* adatom-reconstructed clean Ge(111)-2×2, reaction Al(CH3)3(g) → Al(CH3)2* + CH3* (dissociative adsorption; Al(CH3)2 goes to the Ge rest atom and CH3 to the Ge adatom) at an adatom and the nearest rest atom (bare Ge and bare Ge), 1.66 nm² cell: r2SCAN+rVV10 r(Al-Ge), bond formed, in the product geometry 2.47 Å, r(C-Ge), bond formed, in the product geometry 1.98 Å